{"compound": "amorphous Al2O3 with 7.2 OH per nm²", "system": "reaction Hf(OiPr)4 → Hf(OiPr)3* + OiPr* (Hf(OiPr)4 = tetraisopropoxohafnium), 2.22 nm² cell, gas at 10 Pa", "method": "transition-state theory on optB88-vdW//r2SCAN+rVV10", "remark": "r2SCAN+rVV10 missed its lab check on sticking probabilities; a higher saddle may lie on the way; an unconfirmed saddle; includes a surface proton's move; one patch of a glass that a learned potential made; other bonds change too; the saddle may be that of another motion; the slab has a lower form; with estimated vibrations", "log10 k_fwd (k_fwd in s⁻¹, adsorbed reactant) at 250 °C": 11.3}
{"compound": "Mo native oxide, modeled as a-MoO₃ with 4.1 OH/nm²", "system": "reaction H2 → H* + H*, cell footprint 1.46 nm², gas pressure set to 10 Pa", "method": "transition-state theory on HSE06-D3(BJ)//r2SCAN+rVV10", "remark": "r2SCAN+rVV10 missed its lab check on barriers; one patch of a glass that a learned potential made; with estimated vibrations", "log10 k_fwd (k_fwd in s⁻¹, adsorbed reactant) at 250 °C": -4.6}
{"compound": "a-Si₃N₄ surface bearing 4.3 NH₂ groups and 4.3 NH groups per nm²", "system": "reaction N-H* + Ru(EtCp)2 → N-Ru(EtCp)* + EtCpH (Ru(EtCp)2 = bis(ethylcyclopentadienyl)ruthenium) at a full inhibitor layer of butyltrihydroxysilane (bound by Si(nBu)(OH)3 + NH2* → SiC4H11O3* + NH3; 3.4 per nm²), less one molecule per cell,, cell footprint 1.16 nm², gas pressure set to 10 Pa", "method": "transition-state theory on ωB97M-V//r2SCAN+rVV10", "remark": "not checked against measurements; an unconfirmed saddle; its edge-sharing tetrahedra may be unusually reactive; one patch of a glass that a learned potential made; the reference layer relaxed to a lower form; the slab has a lower form; with estimated vibrations", "log10 k_fwd (k_fwd in s⁻¹, adsorbed reactant) at 250 °C": -23.4}
{"compound": "clean TiN(100)", "system": "reaction [C5H7O2]* + RuCp2 → C5H5* + [C5H7O2]Ru(C5H5)* (RuCp2 = bis(cyclopentadienyl)ruthenium) at a full inhibitor layer of acetylacetone (enol) (bound by Hacac → C5H7O2* + ½ H2; 3.4 per nm²), cell footprint 1.78 nm², gas pressure set to 10 Pa", "method": "transition-state theory on optB88-vdW//r2SCAN+rVV10", "remark": "not checked against measurements; from a constrained structure, not a true saddle; with estimated vibrations", "log10 k_fwd (k_fwd in s⁻¹, adsorbed reactant) at 250 °C": -45.3}